Computed values

At the PBEsol on rescaled r2SCAN geometries level, the Ru-Ru pair (Ru on Mo's site) in Mo (space group Im-3m) (108-site supercell) (remark: not checked against measurements; only an order of magnitude, with no vibrational entropy) shows a log10 of the equilibrium pairing constant (the pairs' concentration over the product of the lone atoms', all per host atom, in dilute solution at 100 °C) of 2.1 and a log10 of the equilibrium pairing constant (the pairs' concentration over the product of the lone atoms', all per host atom, in dilute solution at 400 °C) of 1.5.
According to RPBE on rescaled r2SCAN geometries, a pair of substitutional chlorine (replacing rhodium) and interstitial oxygen atoms in rhodium (space group Fm3̄m) (108-atom host supercell) (remark: not checked against measurements; the interaction reaches far, so further shells and periodic images may matter; only an order of magnitude, with no vibrational entropy) has a log10 of the equilibrium pairing constant (the pairs' concentration over the product of the lone atoms', all per host atom, in dilute solution at 100 °C) of 12.8 and a log10 of the equilibrium pairing constant (the pairs' concentration over the product of the lone atoms', all per host atom, in dilute solution at 400 °C) of 6.7.
According to PBEsol on rescaled r2SCAN geometries, the Co-N pair (Co on Al's site and interstitial N) in Al (space group Fm-3m) (108-site supercell) (remark: not checked against measurements; may not be converged with the k-mesh; only an order of magnitude, with no vibrational entropy) has a log10 of the equilibrium pairing constant (the pairs' concentration over the product of the lone atoms', all per host atom, in dilute solution at 100 °C) of 1.4 and a log10 of the equilibrium pairing constant (the pairs' concentration over the product of the lone atoms', all per host atom, in dilute solution at 400 °C) of 1.3.
According to PBEsol on rescaled r2SCAN geometries, the Ti_Al-H_i pair in cubic RuAl (space group Pm-3m) (CsCl type structure, 108-site supercell) (remark: not checked against measurements; only an order of magnitude, with no vibrational entropy) has a log10 of the equilibrium pairing constant (the pairs' concentration over the product of the lone atoms', all per host atom, in dilute solution at 100 °C) of 2.6 and a log10 of the equilibrium pairing constant (the pairs' concentration over the product of the lone atoms', all per host atom, in dilute solution at 400 °C) of 1.7.
According to RPBE on rescaled r2SCAN geometries, the Ni_Cu-C_i pair in cubic Cu (space group Fm-3m) (108-site supercell) (remark: not checked against measurements; only an order of magnitude, with no vibrational entropy) has a log10 of the equilibrium pairing constant (the pairs' concentration over the product of the lone atoms', all per host atom, in dilute solution at 100 °C) of 7.4 and a log10 of the equilibrium pairing constant (the pairs' concentration over the product of the lone atoms', all per host atom, in dilute solution at 400 °C) of 4.4.
According to PBEsol on rescaled r2SCAN geometries, the C_i–S_Ru defect pair in hexagonal Ru (space group P6_3/mmc) (96-site supercell) (remark: not checked against measurements; the interaction reaches far, so further shells and periodic images may matter; only an order of magnitude, with no vibrational entropy) has a log10 of the equilibrium pairing constant (the pairs' concentration over the product of the lone atoms', all per host atom, in dilute solution at 100 °C) of 9.0 and a log10 of the equilibrium pairing constant (the pairs' concentration over the product of the lone atoms', all per host atom, in dilute solution at 400 °C) of 5.2.